1. In5Ga3Se7S (P1), neutral Se interstitial, 32-atom cell, from the pure elements: DFT (LDA) (remark: doubtful: it includes the strain energy of another functional's geometry) formation energy 1.72 eV
2. ordered Zr<sub>0.75</sub>Ti<sub>0.25</sub>As (P3m1): optB86b-vdW DOS within ~0.4 eV of E<sub>F</sub> 0.419 states/eV per atom
3. InGaAl3Sb5 (P1): DFT (r2SCAN) calculated largest E<sub>g</sub> near the Fermi energy 1.081 eV, calculated energy of the lowest unoccupied state relative to the highest occupied state 1.081 eV
4. TaNbW<sub>2</sub>S<sub>8</sub> (P3m1), neutral Li interstitial, 36 atoms per supercell: r2SCAN+rVV10 DOS within ~0.4 eV of E<sub>F</sub> 0.435 states/eV per atom
5. Mg<sub>5</sub>ZnO<sub>6</sub> (P-3m1), In substitutional on Zn, sublattice concentration 1/4: DFT (r2SCAN) (remark: doubtful) total spin moment m<sub>s</sub> of the cell 0.125 μB, maximum site-projected spin moment 0.019 μB
6. Eu2O2S (P-3m1), (10-11) surface, 5.9 Å film: HISS (remark: doubtful) conduction band minimum below the vacuum level 1.38 eV
7. RhSbS3 (P21/m), sheet, 2 layers: HISS VBM depth below vacuum 5.72 eV
8. Ca<sub>3</sub>YAu<sub>4</sub> (Im-3m), Mg substitutional on Ca, sublattice concentration 1/12: MACE-MPA-0 (machine-learned potential) substitution energy E<sub>sub</sub> 0.50 eV